Calculated properties

Formula	Case	Theory	Remark	X-ray absorption cross-section σ at O K-edge peak 1 of 2 [Mb]	O K-edge XAS peak cross-section (peak 2 of 2) [Mb]
amorphous InGaZnO<sub>4</sub> (a-InGaZnO<sub>4</sub>)	O atom (neighbours Ga at 1.85 Å (which has 4 O), In at 2.12 Å (5 O), In at 2.15 Å (5 O); 3.6 Å from the defect) at an O vacancy (charge 0; the missing O was bonded to 3 In and 1 Ga; nearest metals Ga at 1.4 Å, In at 1.9 Å, In at 2.2 Å, In at 2.6 Å and Ga at 3.4 Å), 1 eV broadening applied, energy calibrant: measured ZnO peak	LAK with a full core hole on r2SCAN geometries	not checked against measurements; a learned potential made the glass	0.98	0.84
a-InZnO (In:Zn = 1:3)	O atom (neighbours Zn at 1.94 Å (which has 4 O), Zn at 2.00 Å (4 O), In at 2.12 Å (6 O), In at 2.15 Å (6 O)), pristine, quenched model 4, 1 eV broadening, energies calibrated against the measured ZnO peak	LAK with a full core hole on r2SCAN geometries	not checked against measurements; a learned potential made the glass	1.20	0.96